We ran RPBE//rev-vdW-DF2 on H2 on Ru(0001) with 13.8 preadsorbed H atoms per nm² (cell cross-section 1.02 nm^2) (remark: the same calculation in rev-vdW-DF2 missed its lab check on clean surfaces) and found that its surface binding energy of the adsorbate, Eb (negative if bound) is 0.04 eV.
When La4B4Cl5 (space group #12) (relaxed using the r2SCAN functional, b the shortest axis and a the longest) is calculated with LAK + Boltzmann transport with a constant mean free path (remark: not checked against measurements), the Δρ⊥/ρ0 (orbital, averaged over three axes, Bλ = 100 T·nm) is 1.6 %, the Δρ⊥/ρ0 (orbital, averaged over three axes, Bλ = 1000 T·nm) is 59 %, the longitudinal orbital MR ratio [ρ(B) − ρ(0)]/ρ(0) at Bℓ = 100 T nm, three-axis mean is 1.2 % and the longitudinal orbital MR ratio [ρ(B) − ρ(0)]/ρ(0) at Bℓ = 1000 T nm, three-axis mean is 23 %.
When AlMe2Cl adsorbed on bare monoclinic ZrO2(001) (non-dissociative adsorption, θ = 0.93 nm⁻²) is calculated with r2SCAN+rVV10 (remark: the surface is metastable, as it has a lower form; at best metastable, as a reacted form is lower in r2SCAN+rVV10; a bond of the surface opens), the d_min(Cl_ads-Zr_surf) is 2.56 Å, the d_min(Al_ads-O_surf) is 1.78 Å, the largest change in Al-Cl bond length on adsorption is 0.281 Å and the largest change in Al-C bond length on adsorption is 0.029 Å.
We ran HSE06 on a Si dangling bond (backed by three C) near the interface of nitrided SiO2 on the polar faces of 4H-SiC (0.7 Å into the 4H-SiC from interface 1, the Si face, (0001), of 4H-SiC against nitrided SiO2) (remark: one site in one model; this method missed its lab check) and found that its Fermi-contact term A_iso for Si-29, atom of highest spin density, q = 0 is -592.8 MHz.